Within DD-RSH-CAM, the O interstitial (O_{i}) in stibnite Sb2S3 is found to have a distance from the O atom to its nearest neighbour, S (charge +4) of 1.47 Å, a distance from the O atom to its nearest neighbour, S (charge 0) of 1.59 Å and a distance from the O atom to its nearest neighbour, Sb (charge -2) of 2.07 Å.